First-principles data

OH-terminated amorphous SiO2 (4.1 OH nm⁻²), reaction O-H* + AlMe2(OiPr) → O-AlMe(OiPr)* + CH4 (AlMe2(OiPr) = isopropoxodimethylaluminium) at a full inhibitor layer of acetic acid (bound by AcOH + OH* → C2H3O2* + H2O; 3.4 per nm²), less one molecule per cell,, surface cell area 1.45 nm², p = 10 Pa by transition-state theory on ωB97M-V//r2SCAN+rVV10 (remark: not checked against measurements; one patch of a glass that a learned potential made; the slab has a lower form; with estimated vibrations) -> log10 of the rate constant from the adsorbed state in s⁻¹ at 250 °C 3.8